First-principles data

DFT (r2SCAN) gives iridium substituting for titanium in titanium nitride (TiN) (Fm3̄m) a partial charge on iridium from Bader analysis of 1.01 e, an Ir site moment, m(Ir) of 0 μ_B and a minimum Ir-N distance of 2.13 Å.

DFT (r2SCAN) predicts that interstitial Ir in amorphous Si₂N₂O (charge +3, mean over cells' lowest sites) (remark: a learned potential made the glass; the guest binds to a flaw of the glass in some cells) has a Bader partial charge of iridium of 0.93 e and a net spin magnetization of 0.7 μ_B.

DFT (r2SCAN) gives an extra Ir atom in amorphous ZrO2 (charge +1, mean over cells' lowest sites) (remark: a learned potential made the glass) a Bader partial charge of iridium of 0.54 e and a net spin magnetization of 0.0 μ_B.

DFT (r2SCAN) predicts that an extra Ir atom in amorphous Zn2SiO4 (charge 0, mean over cells) (remark: a learned potential made the glass; charge or spin leaves the guest in some cells) has a Bader atomic charge of Ir at the migration starting point of 0.39 e, a M_tot (initial state of migration) of 1 μ_B, a NN distance of Ir (initial state, IS, of the migration path) of 1.98 Å and a network deformation energy of the glass in the initial configuration of the diffusion hop of 3.09 eV.

DFT (r2SCAN) predicts that interstitial Ir in amorphous LaAlO₃ (charge 0, mean over cells) (remark: a learned potential made the glass) has a Bader charge of Ir at the transition state of migration of -0.14 e, a saddle-point net spin moment for migration of 1 μ_B, a distance between Ir and the closest neighboring atom in the activated state of migration of 2.08 Å and a transition-state strain energy of the glass matrix for migration of 1.25 eV.

DFT (r2SCAN) gives Ir migration by the vacancy mechanism in HfC (Fm-3m) (on C's site, paired with a vacancy of C) a net Bader charge of the Ir atom in the transition state of -1.32 e, a magnetic moment of Ir at the transition state of 0 μ_B, a V_rel (saddle point) of 24.1 Å^3, a shortest Ir–C separation in the transition-state geometry of 2.02 Å and a shortest Ir–Hf separation in the transition-state geometry of 2.51 Å.